Cu₃Mg₂GaO₈ (P4₃32)
functional: r2SCAN
largest atomic moment: 1.04 μB
magnetisation: 0.00 T
lead of parallel spins over the best other order: -2 meV per magnetic atom

orthorhombic perovskite YCoO₃
functional: HSE06
volume: 10 Å³/atom

CuBe₃O₄ (I4̄2m)
functional: r2SCAN+U
formation energy: -2.3 eV/atom

Sr₃Al₈ (I4/mmm)
functional: r2SCAN
magnetic moment: 0.0 μB/atom

Fe₂Co₂B (Pmma)
functional: r2SCAN
density: 7.84 g/cm³
energy above competing phases: 121 meV/atom
cohesive energy: 5.12 eV/atom
states at Fermi level: 0.32 per eV per atom

BiSnF5 (Pc), no spin
functional: r2SCAN+rVV10
volume: 15 Å³/atom

LiSrCuO₂ (I4/mmm)
functional: r2SCAN
density: 4.44 g/cm³
energy above competing phases: 217 meV/atom
cohesive energy: 4.36 eV/atom

BaInNb₂N₅ (P2₁2₁2₁)
functional: r2SCAN
density: 5.27 g/cm³
energy above competing phases: 79 meV/atom
cohesive energy: 5.46 eV/atom

Nb₄P₃ (I4̄3d)
functional: r2SCAN
volume: 16 Å³/atom

Hg₅GaP₂O (P1̄)
functional: r2SCAN+rVV10
volume: 23 Å³/atom

spinel MgSc2Se4 (Fd-3m)
functional: r2SCAN
density: 4.09 g/cm³
energy above competing phases: -6 meV/atom
cohesive energy: 4.67 eV/atom

Cs₂Ba₃Bi₄ (Pnma), (0 0 1) surface
functional: r2SCAN+rVV10
surface energy: 0.5 J/m2